DFT results

| Formula | Symmetry | Case | Functional | Remark | Result |
|---|---|---|---|---|---|
| Ge3SiO8 | Immm | neutral Ge vacancy (site 2 of 2), 36-atom cell, from the pure elements | WC | doubtful: it includes the strain energy of another functional's geometry | defect formation energy 10.79 eV |
| cobalt monoselenide | P-3m1, trigonal | - | DFT (PBE) | - | density of states N(E) averaged over approximately EF ± 0.4 eV 0.911 states/eV per atom |
| titanium monoarsenide(11-20) surface | P63/mmc, hexagonal | 3.6 Å slab | DFT (PBEsol) | - | ⟨dNN⟩ 2.477 angstrom; extent of the slab's atomic coordinates along the surface normal 2.425 angstrom; smallest interatomic separation 2.477 angstrom |
| Ti3C2Ge MAX phase | - | zirconium at the titanium position (6-fold site), 1 out of 24 | DFT-LDA | - | density of states N(E) averaged over approximately EF ± 0.4 eV 0.304 states/eV per atom |
| PtCdF6 | R-3, rhombohedral | gallium at the cadmium position, 1 out of 4 | LAK | doubtful | M_tot per cell 1 μB |
| InSc2YN4(100) surface | I4/mmm, tetragonal | 11.6 Å slab | DFT (PBEsol) | - | E_surf 1.04 J/m² |
| TiHf2C3 | P-3m1, trigonal | neutral hafnium vacancy defect, 24-atom host supercell | DFT (PBE) | - | average outward displacement of the defect's nearest neighbors 0.081 angstrom; max. displacement of host atoms 0.086 angstrom |
| Zn4MgS4Se | Cm, monoclinic | phosphorus at the sulfur position (site 2 of 4), 1 out of 12 | DFT (PBEsol) | - | lattice parameter a 6.651 angstrom; b lattice parameter 3.842 angstrom; unit cell dimension c 16.17 angstrom; average bond length at the dopant site (4 nearest neighbors) 2.353 angstrom; volume change per atom 0.119 % |
| orthorhombic zinc monoarsenide(010) surface | - | 11.0 Å slab | HSE06@PBE | - | E_vac − E_VBM 5.17 eV |
| GaAlPSb | Pm, monoclinic | - | DFT (PBE) | - | bulk modulus K 58 GPa |
| niobium(III) nitride(110) surface | I41md, tetragonal | 17.5 Å slab | r2SCAN meta-GGA | - | electron affinity (EA) 2.47 eV |
| ordered Hf0.5Ti0.5Si | - | slab cut parallel to the (010) plane, around 10 Å in thickness, indices relative to the ordered structure's axes, outermost Hf exchanged for Nb | RPBE | - | work function φ 3.76 eV |
| Th | Fm-3m | - | DFT (PBEsol) | - | density of states N(E) averaged over approximately EF ± 0.4 eV 1.321 states/eV per atom |
| InC | P63/mmc | (0001) surface, 10.0 Å film | DFT (PBEsol) | - | ⟨dNN⟩ 2.218 angstrom; extent of the slab's atomic coordinates along the surface normal 7.543 angstrom; smallest interatomic separation 2.215 angstrom |
| ordered W0.5Mo0.5Si2 | Cmmm, orthorhombic | - | SevenNet-l3i5 (machine-learned potential) | - | formation enthalpy -0.44 eV/atom |
| MoTaSe4 | P-3m1, trigonal | - | r2SCAN meta-GGA | doubtful: the average over energy may be far from the value at the Fermi level itself, and can even change the other way | density of states N(E) averaged over approximately EF ± 0.4 eV 0.329 states/eV per atom |